Simulation summary

Q: What does DFT (r2SCAN) give for NiGaCr4S8(110) surface [No. 216] (terminated by S (out of CrS2) over CrS (out of CrS2), NiGaCr2S4 and CrS2)?
A: The surface energy is 0.93 J/m².

Q: What does r2SCAN+rVV10 give for NpSe3 [No. 11]?
A: The layer work function is 5.39 eV, the layer net moment is 3 μB per formula unit, the layer thickness between outermost nuclei is 6.27 Å, the layer spacing in the crystal is 9.36 Å and the shortest contact between layers is 3.90 Å.

Q: What does r2SCAN+rVV10 on a learned potential's paths give for La migration by the vacancy mechanism in LaY3Se6 [P21/m] (charge: 3, path: the easiest)?
A: The migration barrier is 1.52 eV.

Q: What does r2SCAN with HSE06 band edges give for the H_{i} defect in CuMg2InS4 [No. 121] (in the growth limit that most favours this defect)?
A: The formation energy with Fermi level at valence band top (charge +1) is 0.29 eV, the formation energy with Fermi level at valence band top (charge 0) is 2.14 eV and the formation energy with Fermi level at valence band top (charge -1) is 3.55 eV.

Q: What does r2SCAN+U give for NiIn(BO3)2(011) surface [No. 2] (terminated by O over O and NiInB2O2)?
A: The outer atoms move out from slab middle (O) is 0.03 Å.

Task: estimate the DFT (r2SCAN) result for the (001) surface of BaY2CuO5 [Pnma] (ending in Cu over 2 O, from the bulk band edges).
Answer: ionization potential 4.33 eV

Task: estimate the DFT (r2SCAN) result for MgTa2S4(010) surface [No. 44] (terminated by a half-occupied layer of Mg over 2 S).
Answer: outer atoms move out from slab middle (Mg) -0.17 Å

Task: estimate the r2SCAN+rVV10 result for MgBr2(0001) surface [No. 164] (terminated by Br over Mg, from the bulk band edges).
Answer: ionization potential 7.53 eV

Q: What does r2SCAN+rVV10 give for TlF [P4/nmm]?
A: The exfoliation energy is 20.6 meV/Å², the exfoliation energy is 68 meV/atom and the layer ionisation energy is 6.11 eV.

Q: What does r2SCAN+U give for Sc2V4O9(001) surface [No. 13] (terminated by V over 3 O and Sc)?
A: The tensile surface stress averaged over directions is -1.6 N/m.

Q: What does hybrid DFT (HSE06) give for the Al_{Si}–v_{Si} pair in 3C-SiC [No. 216] (remark: Al_Si–v_Si(-1) can rearrange into a lower defect; Al_Si–v_Si can rearrange into a lower defect; another spin is within 0.1 eV)?
A: The net spin moment (charge -1) is 0 μB.

Task: estimate the hybrid DFT (HSE06) result for the Hf_{In}–Zn_{In} pair in c-In2O3.
Answer: transition level above valence band (+1/0) 0.47 eV and transition level below conduction band (+1/0) 2.13 eV